First-principles data

BEEF-vdW on rev-vdW-DF2 geometries run on Al₂O₃(0001) (α phase, clean surface), ordered monolayer of the thiol C12H10S (R-SH → RS* + H*, R = biphenyl-4-yl, H* on a surface anion), areal density 3.41 nm⁻², 2-molecule supercell (remark: this kind of calculation missed its lab check; such changes were mostly too negative) finished: coating-induced vacuum level shift without band bending = 0.69 eV
DFT (r2SCAN) run on Σ33 (225)[1-10] symmetric tilt grain boundary in rock-salt TiN (remark: not checked against measurements) finished: ideal fracture energy referenced to plain, relaxed crystal surfaces = 2.83 J m⁻², work of cohesion of the perfect crystal across the grain-boundary planes = 5.61 J m⁻²
r²SCAN-D4//ωB97X-D3(BJ) run on gaseous BMe2Cl, name: chlorodimethylborane (remark: not checked against measurements; the ion is at best metastable) finished: EA (adiabatic) = -0.22 eV, vertical electron detachment energy of the anion = 0.56 eV
PBE0-D3(BJ)//ωB97X-D3(BJ) run on gas-phase dissociative electron attachment e⁻ + CrCp2 → CrCp⁻ + Cp (remark: not checked against measurements) finished: minimum energy thermochemically required for the reaction at 0 K = 2.78 eV
B2GP-PLYP-D3(BJ)//ωB97X-D3(BJ) run on reaction WCl₄Br(g) → WCl₄(g) + Br(g) (remark: not checked against measurements) finished: D_0 = 2.33 eV
DFT (r2SCAN) run on amorphous InGaZnO4, O atom (bonded to 1 In, 1 Ga and 2 Zn; 3.43 Å from the defect) at interstitial H (charge +1; as a hydroxyl; nearest metals Ga at 2.6 Å, In at 2.6 Å, Zn at 2.6 Å, Zn at 2.9 Å and Ga at 3.2 Å) (remark: not checked against measurements; a learned potential made the glass; includes a lasting rearrangement of the glass; without the cell's charged background, about 0.2 eV higher per unit of positive charge; with the core hole its sign may differ) finished: O 1s binding energy shift without final-state effects, relative to the O average in the defect-free film = -0.28 eV, O 1s binding energy shift in the initial-state approximation, relative to the same atom without the defect = -0.23 eV
r²SCAN+rVV10 run on rocksalt (RS) AlN supercell with substitutional doping of 4.17 Be per 100 cations and 4.17 O per 100 anions, stress-free, Al₄₆Be₂N₄₆O₂ SQS supercell, one configuration (remark: this method missed its lab check) finished: energy referenced to the wurtzite polymorph = 309.1 meV per formula unit
ωB97M-V/C-PCM//B3LYP-D4 run on the aqueous cleavage of the Si-Si bond of Si(SiH3)F2-SiH3 (a cluster model of silicon) by water (helped by NH3), 3 further explicit waters, etchant at 1 mol/L, an alternative to the lowest path found, associative path (remark: this method missed its lab check) finished: activation free energy at 25 °C (largest rise from the reactants or any earlier minimum) = 42.7 kJ mol⁻¹
optB88-vdW//r²SCAN+rVV10 run on bare Ru(0001), reaction Ru(acac)2(CO)2 → Ru(acac)2(CO)* + CO* (Ru(acac)2(CO)2 = bis(acetylacetonato)dicarbonylruthenium) at a full inhibitor layer of aniline (bound by aniline → C6H6N* + ½ H2; 1.9 per nm²), less one molecule per cell,, 1.57 nm² cell (remark: not checked against measurements) finished: ΔETS (vs. separated reactants) = -2.51 eV, activation barrier relative to the adsorbed state = 0.11 eV, change in transition-state energy on inhibition, inhibited minus uninhibited, most favourable site on each surface = 0.36 eV, reaction energy before product desorption, relative to the separated reactants = -3.10 eV
r²SCAN+rVV10 run on La-substituted wurtzite Al₀.₇₅Sc₀.₂₅N (8.33% cation-site substitution), stress-free, Al₃₂Sc₁₂La₄N₄₈ SQS supercell, one configuration finished: volume/cation = 23.90 Å³, axial ratio = 1.547, average internal cell parameter u, in units of c = 0.3932
transition-state theory on optB88-vdW//r²SCAN+rVV10 (no better than guessing on published processes) run on bare TiN(100) versus amorphous SiO2 with 4.1 OH per nm², initial uptake of bis(tert-butylimido)bis(dimethylamido)molybdenum after the inhibitor 3-hexyne (100 Pa; a full layer wherever it stays), precursor at 10 Pa (remark: r2SCAN+rVV10 missed its lab check on sticking probabilities; first steps on ideal surfaces, not a film's selectivity; one patch of a glass that a learned potential made; the slab has a lower form; this approach missed its lab check on selectivity; uptake on SiO2 may be too high; uptake on TiN(100) is rough) finished: decimal log of the ratio of uptake rates on TiN(100) and on SiO₂ at 150 °C = -27.7, decimal log of the ratio of uptake rates on TiN(100) and on SiO₂ at 250 °C = -25.1
HSE06//r²SCAN+rVV10 run on clean p(2×2)-reconstructed Si(100) surface with asymmetric (buckled) dimers after uptake of 1.7 HBr/nm², removal of one surface atom as SiBr2(g), periodic surface cell, 1.18 nm² in area (remark: not checked against measurements; an upper bound) finished: removal energy at the easiest site found, with any ligands taken from the surface = 5.52 eV
DFT (PBEsol) run on low-cristobalite SiO₂(101) (single-silanol coverage: 4.9 nm⁻²), band of the skeletal bend at CH bonded to two C and Ru (mixed with the antisymmetric Ru-C stretch of CH bonded to two C and Ru; the lower in wavenumber of 2 such; 2 modes per cell) at the reacting site after the step O-H* + RuCp2 → O-Ru(C5H5)* + CpH, computational cell 1.6 nm² in area (remark: not checked against measurements; the product may have lower forms; rough, from few k-points) finished: in-plane IR intensity per cell (x + y) = 1.1 km/mol
ωB97M-V//ωB97X-D3(BJ) run on gas-phase ion-pair formation e⁻ + Hf(SiMe3)Cl3 → Hf(SiMe3)Cl2⁺ (rearranged) + Cl⁻ + e⁻ (remark: not checked against measurements) finished: minimum energy thermochemically required for the reaction at 0 K = 8.02 eV
ωB97M-V//ωB97X-D3(BJ) run on gaseous RuO(OH)⁻, singlet, anion of: hydroxooxoruthenium (remark: a ground state's spin is unsure) finished: quintet-state electronic energy relative to the singlet state = 0.17 eV, ΔE(singlet → triplet) excluding zero-point energy = 0.18 eV
r²SCAN-D4//ωB97X-D3(BJ) run on gaseous Ga(Me-amd), name: (N,N'-dimethylacetamidinato)gallium (remark: not checked against measurements) finished: VIE = 7.34 eV, adiabatic ionization energy = 7.15 eV
binary-encounter-Bethe (BEB) theory on Hartree-Fock orbitals with an ωB97M-V threshold run on gaseous BCl2(NEt2), name: dichloro(diethylamino)borane (remark: not checked against measurements) finished: maximum total EI cross section = 19.9 Å², electron kinetic energy at the ionisation cross-section peak (E_peak) = 76 eV
DFT (r2SCAN) run on amorphous mixed oxide of indium, gallium and zinc in the atomic proportions 3:1:2, O atom (bonded to 2 In, 1 Ga and 1 Zn; 2.82 Å from the defect) at an O vacancy holding one H (charge +1; as H on metal; the missing O was bonded to 1 In, 1 Ga and 2 Zn; nearest metals Zn at 2.0 Å, Zn at 2.0 Å, In at 2.5 Å, Ga at 2.9 Å and Ga at 3.2 Å) (remark: such values missed their lab check; a learned potential made the glass; the sign means little, as η is near 1) finished: NQCC C_Q for ¹⁷O = 3.41 MHz, quadrupolar asymmetry parameter ηQ = 0.96
HSE06 at r²SCAN's lattice run on monoclinic HfO₂, defect pair of the Hf vacancy and H in an interstitial position (V_Hf–Hᵢ), charge -3, C1 symmetry, local vibrational mode: the highest of 2, mainly a stretch of O-H (remark: rough, as the stretch pulls hard on its neighbours) finished: harmonic wavenumber ν̃ = 3428 cm-1
HSE06 on r²SCAN+rVV10 geometries run on a bilayer of α-In2Se3 (fourfold side down) on α-In2Se3 (fourfold side up) in AcBbA BaAcB stacking, sites lettered from the bottom, anions in capitals (remark: not checked against measurements) finished: VBM energy at 0.30 of the Γ→M path referenced to the vacuum level above = -6.954 eV, projected weight of the highest-energy valence band state on layer 1 from the bottom = 50 %, projected weight of the highest-energy valence band state on layer 2 from the bottom = 50 %, vacuum-aligned CBM at the Gamma point (top-side vacuum reference) = -5.666 eV, layer-projected weight of the conduction band minimum (CBM) on layer 1 from the bottom = 50 %, layer-projected weight of the conduction band minimum (CBM) on layer 2 from the bottom = 50 %
rev-vdW-DF2 run on CoF3 (R-3c) (remark: open d shells are described poorly without a U; on a k-mesh that can miss the band edges) finished: calculated band gap = 0.58 eV
PBE0-D3(BJ)/SMD//B3LYP-D4 run on the aqueous cleavage of the Si-N bond of Si(NH2)2F-NHSiH3 (a cluster model of silicon nitride) by H3PO4, no further explicit waters, etchant at 1 mol/L, associative path (remark: this method missed its lab check) finished: relative Gibbs energy of the post-reaction complex (25 °C, separated reactants as zero) = -69.8 kJ mol⁻¹
DD-PBE0 run on O vacancy in amorphous In–Ga–Zn–O with a cation ratio In:Ga:Zn of 3:2:1, N = 174 atoms, sample 3, EF − E_CBM = 0, with respect to ½O₂ (remark: a learned potential made the glass; not checked against measurements) finished: lowest defect formation energy over all sites, charge state +2 = 2.71 eV, lowest defect formation energy over all sites, charge state 0 = 2.67 eV
DFT (r2SCAN) run on bixbyite In₂O₃ (#206), Be on the In site (Be_In), defect charge -1, In site with CN = 6, host d(In–O) = 2.13–2.23 Å (remark: such values missed their lab check, which had only other elements) finished: In 3d ΔBE (initial state, defective minus perfect crystal, 2-atom average at 4.1 Å from the defect center) = -0.70 eV, initial-state In 3d core-level binding energy shift relative to the pristine crystal for an atom 4.4 Å from the defect center = -0.48 eV
r²SCAN-D4/SMD//B3LYP-D4 run on acid-assisted hydrolytic rupture of the Si–Cl bond in SiH(SiH₃)₂–Cl (a cluster mimicking halogen-etched silicon) by the H₃O⁺ ion in aqueous media, microsolvated by 3 additional H2O, c(etchant) = 1 mol/L, direct path without an adduct (remark: this method missed its lab check; the change with temperature is unreliable; probably too high, as the hydronium must stay beside the bond) finished: log10 of the pseudo-first-order Eyring rate constant per bond in s⁻¹ at 80 °C and 1 mol/L etchant = -4.4, log10 of the pseudo-first-order Eyring rate constant per bond in s⁻¹ at 160 °C and 1 mol/L etchant = -3.0
binary-encounter-Bethe (BEB) theory on Hartree-Fock orbitals with an ωB97M-V threshold run on gaseous OsF, name: osmium monofluoride (remark: not checked against measurements; its ionization threshold is unsure; Hartree-Fock's electronic state may differ from DFT's) finished: maximum total EI cross section = 6.31 Å², electron kinetic energy at the ionisation cross-section peak (E_peak) = 80 eV
a mean-field microkinetic model on r²SCAN+rVV10//rev-vdW-DF2 (worse than guessing on published processes) run on rhodium thermal ALD on the Rh(111) surface by alternating RhH(PF₃)₄ and CH₃CH₂OH pulses, doses: 10 Pa for 2 s then 100 Pa for 10 s, with 5 s purges (remark: this model missed its lab check; the slab's lower magnetic state isn't used; self-limited growth, with solid C favoured; the precursor alone deposits more if its residues can form a compound; growth that counts as self-limited may still rise with the dose) finished: net GPC (Rh, 200 °C) = 16 atoms/nm²
ωB97M-V//ωB97X-D3(BJ) run on gaseous Co(SiH3), name: (silyl)cobalt (remark: not checked against measurements) finished: VIE = 7.90 eV, adiabatic ionization energy = 7.71 eV
binary-encounter-Bethe (BEB) theory on Hartree-Fock orbitals with an ωB97M-V threshold run on gaseous SiMe(NH2)3, name: triamino(methyl)silane (remark: not checked against measurements) finished: total ionisation cross section σ_ion for 10 eV electrons = 0.116 Å², total ionisation cross section σ_ion for 12 eV electrons = 0.580 Å², total ionisation cross section σ_ion for 15 eV electrons = 1.77 Å², total ionisation cross section σ_ion for 20 eV electrons = 4.58 Å², total ionisation cross section σ_ion for 30 eV electrons = 8.90 Å², total ionisation cross section σ_ion for 50 eV electrons = 12.6 Å²
ωB97M-V//ωB97X-D3(BJ) run on gas-phase dissociative ionization e⁻ + SiH2Me2 → SiH2Me⁺ + CH3 + 2 e⁻ (remark: not checked against measurements) finished: minimum energy thermochemically required for the reaction at 0 K = 11.10 eV
DFT (PBEsol) run on wurtzite GaN with Mg on 8.33% of the cation sites and Zr on 8.33% of the cation sites, stress-free, one quasi-random Ga40Mg4Zr4N48 cell (remark: not checked against measurements) finished: a-axis lattice parameter = 3.237 Å, lattice constant c = 5.201 Å
DFT (r2SCAN) run on amorphous mixed oxide of indium, gallium and zinc in the atomic proportions 4:2:3, O atom (neighbours Ga at 1.85 Å (which has 3 O), Zn at 2.03 Å (5 O), Zn at 2.07 Å (4 O), Zn at 2.22 Å (5 O); 3.2 Å from the defect) at an O vacancy (charge +1; the missing O was bonded to 1 In, 1 Ga and 2 Zn; nearest metals Ga at 1.9 Å, Zn at 2.2 Å, Zn at 2.2 Å, In at 2.9 Å and Ga at 3.2 Å) (remark: a learned potential made the glass; this form is never the stable one in HSE06) finished: s-like net spin within the atom's PAW radius = 0.004 electrons, np↑ − np↓ within the atomic PAW sphere = 0.080 electrons